DFT results

## Pt3V2 [I4/mmm], (110)-oriented surface, thickness t = 7.6 Å
MEAM (force field) results
surface energy per unit area: 2.6 J/m2

## Au3In [Pmmn], (001) surface, 20.5 Å film
DFT-HSE06 results
remark: doubtful: it includes the strain energy of another functional's geometry
surface energy per unit area: 0.6 J/m2

## Ga2InRhSc4 [R-3m], (10-10)-oriented surface, thickness t = 4.1 Å
DFT-HSE06 results
remark: doubtful: it includes the strain energy of another functional's geometry
surface energy per unit area: 1.4 J/m2

## WVTaSi6 [Fmm2], (010)-oriented surface, thickness t = 15.8 Å
r²SCAN+D3(BJ)-ATM results
remark: doubtful: it includes the strain energy of another functional's geometry
surface energy per unit area: 2.5 J/m2

## RuSn [Pm-3m], (110) surface, 4.5 Å film
DFT-PBEsol results
surface energy per unit area: 1.4 J/m2

## Pd3Rb2S4 [Fddd], (010)-oriented surface, thickness t = 10.7 Å
DFT-HSE06 results
remark: doubtful: it includes the strain energy of another functional's geometry
surface energy per unit area: 0.9 J/m2

## Tl3SeF [P21/m], (010) surface, 8.4 Å film
DFT (LDA) results
remark: doubtful: it includes the strain energy of another functional's geometry
surface energy per unit area: 0.3 J/m2

## LaZnAl [Pnma], (110) surface, 7.9 Å film
r²SCAN+SOC results
remark: doubtful: it includes the strain energy of another functional's geometry
surface energy per unit area: 1.3 J/m2

## Rh5CoAl4 [P4/mmm], (110) surface, 8.3 Å film
vdW-DF results
remark: doubtful: it includes the strain energy of another functional's geometry
surface energy per unit area: 1.8 J/m2

## Ga2Ni2Sr [I4/mmm], (100)-oriented surface, thickness t = 12.4 Å
DFT-PBEsol results
surface energy per unit area: 1.1 J/m2

## AlAs, (110)-oriented surface, thickness t = 12.1 Å
DFT-PBEsol results
surface energy per unit area: 0.8 J/m2

## AlInScN3 [C2/c], (010)-oriented surface, thickness t = 4.7 Å
TM results
remark: doubtful: it includes the strain energy of another functional's geometry
surface energy per unit area: 2.5 J/m2